DFT results

Within r2SCAN, Li5OsO6 (C2/m) is found to have an average Bader charge of Li of 0.90 e, an average Bader charge of Os of 2.74 e and an average Bader charge of O of -1.21 e.
Within r2SCAN, Cu7Ti10S20 (Cm, monoclinic) is found to have an average Bader charge of Cu of 0.57 e, an average Bader charge of Ti of 1.74 e and an average Bader charge of S of -1.07 e.
CrZr6I12 (R-3, rhombohedral) was studied in r2SCAN+rVV10, where its average Bader charge of Cr equals -1.68 e, its average Bader charge of Zr equals 1.48 e and its average Bader charge of I equals -0.60 e.
NbPd6Au2 (P42/mnm, tetragonal) was studied in r2SCAN, where its average Bader charge of Nb equals 1.63 e, its average Bader charge of Pd equals -0.15 e and its average Bader charge of Au equals -0.37 e.
MgAlF5·2H2O (Imma, orthorhombic) was studied in r2SCAN, where its average Bader charge of Mg equals 1.80 e, its average Bader charge of Al equals 2.65 e, its average Bader charge of O equals -1.28 e, its average Bader charge of H equals 0.64 e and its average Bader charge of F equals -0.89 e.
Within r2SCAN+rVV10, Na2LiHgBr5 (Cmc21, orthorhombic) is found to have an average Bader charge of Na of 0.89 e, an average Bader charge of Li of 0.89 e, an average Bader charge of Hg of 0.76 e and an average Bader charge of Br of -0.69 e.
SrRh4Zn8 (I4/mmm, tetragonal) was studied in r2SCAN, where its average Bader charge of Sr equals 1.35 e, its average Bader charge of Rh equals -0.75 e and its average Bader charge of Zn equals 0.21 e.
Nb4RhC2 (Cmcm, orthorhombic) was studied in r2SCAN, where its average Bader charge of Nb equals 1.36 e, its average Bader charge of Rh equals -1.61 e and its average Bader charge of C equals -1.91 e.
Ba(OH)I (Pnma) was studied in r2SCAN+rVV10, where its average Bader charge of Ba equals 1.57 e, its average Bader charge of O equals -1.33 e, its average Bader charge of H equals 0.53 e and its average Bader charge of I equals -0.77 e.
Within r2SCAN, Sr2PdSn2O8 (C2/m, monoclinic) is found to have an average Bader charge of Sr of 1.66 e, an average Bader charge of Pd of 1.50 e, an average Bader charge of Sn of 2.49 e and an average Bader charge of O of -1.22 e.
Within r2SCAN, ZrCuGeP (P4/nmm) is found to have an average Bader charge of Zr of 1.65 e, an average Bader charge of Cu of 0.16 e, an average Bader charge of Ge of -0.59 e and an average Bader charge of P of -1.22 e.
Within r2SCAN, Mg2PdAg5 (Pbam) is found to have an average Bader charge of Mg of 1.58 e, an average Bader charge of Pd of -0.90 e and an average Bader charge of Ag of -0.45 e.
Y2Hf2Sn2N (I4/mmm, tetragonal) was studied in r2SCAN, where its average Bader charge of Y equals 1.57 e, its average Bader charge of Hf equals 1.34 e, its average Bader charge of Sn equals -1.93 e and its average Bader charge of N equals -1.96 e.
InSnS2 (P-1) was studied in r2SCAN+rVV10, where its average Bader charge of In equals 1.02 e, its average Bader charge of Sn equals 0.97 e and its average Bader charge of S equals -1.00 e.
CeAg3I8 (R-3m, rhombohedral) was studied in r2SCAN+rVV10, where its average Bader charge of Ag equals 0.41 e, its average Bader charge of Ce equals 1.85 e and its average Bader charge of I equals -0.39 e.
Ni6ZnGa (P4/mmm, tetragonal) was studied in r2SCAN, where its average Bader charge of Ni equals -0.13 e, its average Bader charge of Zn equals 0.32 e and its average Bader charge of Ga equals 0.46 e.
Within r2SCAN+rVV10, SrSe3 (P21, monoclinic) is found to have an average Bader charge of Sr of 1.50 e and an average Bader charge of Se of -0.50 e.
LuRh3B (Pm-3m, cubic) was studied in r2SCAN, where its average Bader charge of Lu equals 1.72 e, its average Bader charge of Rh equals -0.56 e and its average Bader charge of B equals -0.04 e.
Sc5TaC4 (C2/m, monoclinic) was studied in r2SCAN, where its average Bader charge of Ta equals 2.03 e and its average Bader charge of C equals -2.13 e.
Within r2SCAN, ZnMnZrS4 (Imma, orthorhombic) is found to have an average Bader charge of Zn of 1.00 e, an average Bader charge of Mn of 1.30 e, an average Bader charge of Zr of 2.22 e and an average Bader charge of S of -1.13 e.
Ca2Ir4GaGe3 (P-4m2) was studied in r2SCAN, where its average Bader charge of Ca equals 1.45 e, its average Bader charge of Ir equals -1.12 e, its average Bader charge of Ga equals 0.58 e and its average Bader charge of Ge equals 0.33 e.
Within r2SCAN, ζ-V4C3 is found to have an average Bader charge of V of 1.26 e and an average Bader charge of C of -1.67 e.
Within r2SCAN, Fr2AgF4 (Cmce) is found to have an average Bader charge of Fr of 0.93 e, an average Bader charge of Ag of 1.20 e and an average Bader charge of F of -0.77 e.
Within r2SCAN+rVV10, BaNiAs (Pnma) is found to have an average Bader charge of Ba of 1.25 e, an average Bader charge of Ni of -0.16 e and an average Bader charge of As of -1.09 e.
BaCo(AsO4)2 (R-3, rhombohedral) was studied in r2SCAN+U, where its average Bader charge of Ba equals 1.71 e, its average Bader charge of Co equals 1.78 e, its average Bader charge of As equals 2.79 e and its average Bader charge of O equals -1.13 e.
Ba2SrSi6 (P6/mmm, hexagonal) was studied in r2SCAN, where its average Bader charge of Ba equals 1.11 e, its average Bader charge of Sr equals 1.34 e and its average Bader charge of Si equals -0.59 e.
Sn2TeI2 (R-3m, rhombohedral) was studied in r2SCAN+rVV10, where its average Bader charge of Sn equals 0.84 e, its average Bader charge of Te equals -0.75 e and its average Bader charge of I equals -0.47 e.
Tl4CdI6 (P4/mnc, tetragonal) was studied in r2SCAN+rVV10, where its average Bader charge of Tl equals 0.60 e, its average Bader charge of Cd equals 0.87 e and its average Bader charge of I equals -0.55 e.
SrSnTeSe (Pmm2, orthorhombic) was studied in r2SCAN+rVV10, where its average Bader charge of Sr equals 1.48 e, its average Bader charge of Sn equals 0.80 e, its average Bader charge of Te equals -1.20 e and its average Bader charge of Se equals -1.08 e.
RhBr2Cl (Fddd) was studied in r2SCAN+rVV10, where its average Bader charge of Rh equals 0.81 e, its average Bader charge of Br equals -0.21 e and its average Bader charge of Cl equals -0.38 e.
ordered KSbTe1.5Se0.5 (P1, triclinic) was studied in r2SCAN+rVV10, where its average Bader charge of K equals 0.80 e, its average Bader charge of Sb equals 0.67 e, its average Bader charge of Te equals -0.69 e and its average Bader charge of Se equals -0.88 e.
Within r2SCAN, Sc2Nb2C3 (C2/m, monoclinic) is found to have an average Bader charge of Sc of 1.55 e, an average Bader charge of Nb of 1.39 e and an average Bader charge of C of -1.96 e.